Calculated properties

Crystal	Case	Method	Remark	C_Q(⁶⁹Ga) [MHz]	net spin within the atom's Voronoi cell [electrons]
4H-silicon carbide	S-for-C substitution adjacent to a Ga-for-Si substitution, 4H polytype, charge 0, spin 1/2, on the hexagonal site of C and the hexagonal site of Si, about C1 symmetry, nucleus: Ga with 3 C at 1.94 to 1.95 Å and 1 S at 2.28 Å, part of the defect, 3.63 Å from the atom with the most spin	DD-PBE0 on HSE06 geometries	may not be the lowest state of this charge; the cell is far too small for this state; sensitive to the k-mesh	69.0	0.000